According to HSE, PbSrC₄N₄S₄ (C2, #5) (in the unit cell of BaPbC₄N₄S₄) has a computed minimum direct band gap of 4.027 eV.